## Sc5Bi4Se (Immm, #71)
SevenNet-l3i5 (machine-learned potential) results
frequency of the lowest Γ-point optical mode (negative values denote imaginary frequencies): -59.37 cm⁻¹

## Y4CoPtPd (P2/m)
SevenNet-l3i5 (machine-learned potential) results
frequency of the lowest Γ-point optical mode (negative values denote imaginary frequencies): 40.76 cm⁻¹

## GaAlP2 (P3m1, #156)
DFT-PBEsol results
frequency of the lowest Γ-point optical mode (negative values denote imaginary frequencies): 85.81 cm⁻¹
mean electronic dielectric constant ε∞: 9.446
orientationally averaged refractive index in the long-wavelength limit: 3.074

## RbCN (Pmmn, #59)
DFT-PBEsol results
frequency of the lowest Γ-point optical mode (negative values denote imaginary frequencies): 38.23 cm⁻¹
mean electronic dielectric constant ε∞: 2.116
orientationally averaged refractive index in the long-wavelength limit: 1.455

## Rh3IrAl4 (P4/mmm)
SevenNet-0 (machine-learned potential) results
frequency of the lowest Γ-point optical mode (negative values denote imaginary frequencies): 60.60 cm⁻¹

## C10H4N2S2 (P-1, #2), under 4 GPa pressure
r2SCAN+D3(BJ) results
frequency of the lowest Γ-point optical mode (negative values denote imaginary frequencies): 73.30 cm⁻¹

## MgSiCl6 (R-3)
PET-MAD-S 1.6 (machine-learned potential) results
frequency of the lowest Γ-point optical mode (negative values denote imaginary frequencies): 126.4 cm⁻¹

## BaB2PbO6 (R-3, #148)
N12 results
frequency of the lowest Γ-point optical mode (negative values denote imaginary frequencies): 81.50 cm⁻¹

## Ni5AgSe (P4/mmm, #123)
DFT-PBEsol results
frequency of the lowest Γ-point optical mode (negative values denote imaginary frequencies): 105.8 cm⁻¹

## Mg2CuAl (P6_3/mmc, #194)
EAM (force field) results
frequency of the lowest Γ-point optical mode (negative values denote imaginary frequencies): 32.20 cm⁻¹

## Ga3As2Se (P-3m1, #164)
SevenNet-l3i5 (machine-learned potential) results
frequency of the lowest Γ-point optical mode (negative values denote imaginary frequencies): -54.40 cm⁻¹

## Ag2CuIn2 (I4/mmm)
HISS results
frequency of the lowest Γ-point optical mode (negative values denote imaginary frequencies): 34.00 cm⁻¹

## layered LCO (R-3m, #166)
PET-MAD-S 1.6+D3(BJ) (machine-learned potential) results
frequency of the lowest Γ-point optical mode (negative values denote imaginary frequencies): 246.4 cm⁻¹

## C8H7BrO2 (P-1), at 2 GPa
PET-OMat-S+D3(BJ) (machine-learned potential) results
frequency of the lowest Γ-point optical mode (negative values denote imaginary frequencies): 58.64 cm⁻¹

## Fe7Ni (Pmmm, #47)
EAM (force field) results
frequency of the lowest Γ-point optical mode (negative values denote imaginary frequencies): 63.22 cm⁻¹

## CaLaScCu6 (P6/mmm, #191)
PET-OMat-S (machine-learned potential) results
frequency of the lowest Γ-point optical mode (negative values denote imaginary frequencies): -32.70 cm⁻¹